[r²SCAN+rVV10] Hg2SnSiAs4 [I-4]: rms displacement along one axis at 0 K (Hg) = 0.047 Å, rms displacement along one axis at 0 K (Sn) = 0.040 Å, rms displacement along one axis at 0 K (Si) = 0.050 Å, rms displacement along one axis at 0 K (As) = 0.044 Å
[r²SCAN] kyawthuite (bismuth antimonate) [#15], at 300 kelvin: lattice thermal conductivity within one 100 nm grain (a) = 5.3 W/(m K), lattice thermal conductivity within one 100 nm grain (b) = 4.2 W/(m K), lattice thermal conductivity within one 100 nm grain (c) = 6.1 W/(m K)
[r²SCAN + spin-orbit coupling] indium(II) telluride [#166] (remark: The undoped crystal's own electrons and holes change the coefficient by 10 μV/K or more up to 10¹⁸ per cm³ at 600 K and up to 10¹⁹ at 900 K, and the second set's often at heavier doping and lower temperature too. Those values hang on the gap, and on giving electrons and holes the same relaxation time. r2SCAN usually makes a gap too narrow. HSE06 gives these bands a gap of 0.84 eV): undoped Seebeck coefficient with scattering by density of states (300 K) = 461 μV/K, undoped Seebeck coefficient with scattering by density of states (600 K) = 172 μV/K, undoped Seebeck coefficient with scattering by density of states (900 K) = 86 μV/K
[r²SCAN] γ-titanium monohydride [#131]: highest phonon frequency = 1449 cm-1, mean phonon frequency = 772 cm-1, Debye temperature of the mean phonon frequency = 1481 K, widest phonon gap = 874 cm-1, zero point energy = 143.6 meV/atom, isochoric specific heat at 298 K = 0.503 J/(g K)
[r²SCAN+rVV10] Gd2GeI2 [#164], at 300 kelvin: frequency below which heat is carried in 100 nm grains (50%) = 53 cm-1, frequency below which heat is carried in 100 nm grains (90%) = 116 cm-1
[HSE06 + spin-orbit coupling] AgCuHgGeS4 [#82], hole carriers: Seebeck coefficient at 900 K (doping 1e+18 per cm³) = 706 μV/K, Seebeck coefficient at 900 K (doping 1e+19 per cm³) = 552 μV/K, Seebeck coefficient at 900 K (doping 1e+20 per cm³) = 356 μV/K, Seebeck coefficient at 900 K (doping 1e+21 per cm³) = 173 μV/K
[r²SCAN] Mo-Ru compound MoRu3 [#194]: compliances at 0 K (S11 + S12) = 1.62 1/TPa, compliances at 0 K (S13) = -0.52 1/TPa, compliances at 0 K (S33) = 1.99 1/TPa
[r²SCAN+rVV10] BaSrGeS4 [#11]: volume = 26.2 Å³ per atom
[r²SCAN] gadolinium nickel aluminum sulfide Gd3NiAlS7 [#173]: rms displacement along one axis at 0 K (Gd) = 0.036 Å, rms displacement along one axis at 0 K (Ni) = 0.046 Å, rms displacement along one axis at 0 K (Al) = 0.050 Å, rms displacement along one axis at 0 K (S) = 0.051 Å
[r²SCAN and r²SCAN+rVV10] Ag2In2Te3S [C2]: electronic permittivity = 9.02, ionic permittivity = 2.89, refractive index = 3.00, birefringence = 0.052, reflectance below the gap = 0.251, electronic polarisability = 42.8 Å³ per formula unit
[HSE06 + spin-orbit coupling] AgInTeSe [#24], negative charge carriers (e⁻): highest power factor over relaxation time (300 K) = 1.1 ×10¹⁰ W/(m K² s), highest power factor over relaxation time (600 K) = 3.1 ×10¹⁰ W/(m K² s), highest power factor over relaxation time (900 K) = 5.7 ×10¹⁰ W/(m K² s)
[r²SCAN+U] Cs7Ni4F15 [P21/c] (remark: without LO-TO splitting): top optical phonon = 469 cm⁻¹
[r²SCAN + spin-orbit coupling] scandium copper silicide ScCuSi [#189], negative charge carriers (e⁻) (remark: The undoped crystal's own electrons and holes change the coefficient by 10 μV/K or more up to 10²¹ per cm³ at 300 K, up to 10²¹ at 600 K and up to 10²¹ at 900 K, and the second set's often at heavier doping and lower temperature too. Those values hang on the overlap, and on giving electrons and holes the same relaxation time. r2SCAN can close a real gap. HSE06 gives these bands no gap): Seebeck coefficient at 300 K (doping 1e+18 per cm³) = -8 μV/K, Seebeck coefficient at 300 K (doping 1e+19 per cm³) = -8 μV/K, Seebeck coefficient at 300 K (doping 1e+20 per cm³) = -8 μV/K, Seebeck coefficient at 300 K (doping 1e+21 per cm³) = -3 μV/K
[r²SCAN+rVV10] CsCl-type CsI [Pm-3m]: vibrational free energy (50 K) = 7 meV/atom, vibrational free energy (100 K) = -7 meV/atom, vibrational free energy (200 K) = -50 meV/atom, vibrational free energy (298 K) = -106 meV/atom, vibrational free energy (600 K) = -323 meV/atom, vibrational free energy (1000 K) = -670 meV/atom
[r²SCAN] Eu-Au-Al compound EuAu2Al2 [#129]: nearest neighbours (Au–Al) = 2.53 Å, nearest neighbours (Eu–Au) = 3.38 Å
[r²SCAN] AgZnRhF6 [P-31c]: rms displacement along one axis at 298 K (Ag) = 0.124 Å, rms displacement along one axis at 298 K (Zn) = 0.119 Å, rms displacement along one axis at 298 K (Rh) = 0.105 Å, rms displacement along one axis at 298 K (F) = 0.140 Å